Computed values

crystal, symmetry, case, functional, remark, E_f [eV/atom]
Ba2AgSi, R3m, -, HSE06, -, -0.3
rhombohedral HgIn₂Se₂, "R-3m, rhombohedral", -, PBEsol, doubtful: it relaxed to a cell whose proportions differ from the given one's by over 8%, -0.3
hexagonal CaMg₆Y, "P-6m2, hexagonal", -, HSE06, doubtful: it includes the strain energy of another functional's geometry, -0.1
rhombohedral In₆GaP₃As₄, "R3m, rhombohedral", -, PET-OMat-S (machine-learned potential), -, -0.2
tetragonal Sn₂PbSi₅, "P-42m, tetragonal", -, r2SCAN, -, 0.2
Sn2CN4, Aea2, -, PBEsol, -, 0.3
tetragonal LiCo₂GaS₄, "I-42m, tetragonal", -, HSE06, -, -1.1
tetragonal Mg₃BN₃, "P4/mmm, tetragonal", initialized in the P4/mmm phase, r2SCAN, -, -1.0
rhombohedral CsLi₂LaI₆, "R3, rhombohedral", -, rSCAN, doubtful: it includes the strain energy of another functional's geometry, -1.7
monoclinic ordered Mg₀.₅Zn₀.₅Se₀.₅Te₀.₅, "Cc, monoclinic", -, LDA, doubtful: it includes the strain energy of another functional's geometry, -0.8
rhombohedral Ti₃S, "R-3c, rhombohedral", -, LDA, doubtful: it includes the strain energy of another functional's geometry, -0.7
monoclinic HSbS₂, "C2/m, monoclinic", -, PBEsol+D3(BJ), -, -0.3
rhombohedral ordered Mg₀.₄Zn₀.₆S₀.₆Se₀.₄, "R3m, rhombohedral", -, PBEsol, -, -0.9
monoclinic ordered In₁.₅Ga₀.₅NAs, "Cm, monoclinic", -, r2SCAN, -, -0.1
orthorhombic Ta₃OsRu₂Fe₃Zn₃, "Imm2, orthorhombic", -, r2SCAN, doubtful: it includes the strain energy of another functional's geometry, -0.1
tetragonal SrGeN₂, "I-42d, tetragonal", -, TM, -, -0.7
rhombohedral BaAuGe₂, "R-3m, rhombohedral", -, AM05, -, -0.5
tetragonal VGe₂, "I4/mmm, tetragonal", -, HSE06, -, -0.1
tetragonal SrAu₂ZnSn, "I-4m2, tetragonal", -, PBEsol, -, -0.5
tetragonal YAu₅As, "P4/mmm, tetragonal", -, PBEsol, -, -0.3
ScTiCo4, F-43m, -, HSE06, doubtful: it includes the strain energy of another functional's geometry, 0.3
trigonal RbGeSbBr₆, "P312, trigonal", -, r2SCAN, -, -1.1
rhombohedral CdZn₆Te₇, "R3m, rhombohedral", -, MACE-MPA-0 (machine-learned potential), -, -0.5
monoclinic ordered PbS₀.₇₅Se₀.₂₅, "C2/m, monoclinic", -, PBEsol, -, -0.6
orthorhombic PbLaAuSeTe₂, "Cmcm, orthorhombic", -, MACE-MPA-0 (machine-learned potential), -, -0.9
monoclinic InAl₂GaAsBi₃, "Pm, monoclinic", -, r2SCAN+D4, -, -0.1
half-Heusler LiCaP, -, -, r2SCAN, -, -1.1
monoclinic Sr₂MgIn₃, "Cm, monoclinic", -, HSE06, -, -0.5
tetragonal Li₂BaSnO₄, "I-42m, tetragonal", -, LDA, doubtful: it includes the strain energy of another functional's geometry, -2.3
tetragonal Ti₂TaIr, "P4₂/mmc, tetragonal", -, r2SCAN+rVV10+SOC, -, -0.6
Sr2Ca2Ru4Si3Ge, I4mm, -, TPSS, doubtful: it includes the strain energy of another functional's geometry, -0.6
tetragonal Ca₂NiN₂, "I4/mmm, tetragonal", -, HSE06, -, -0.8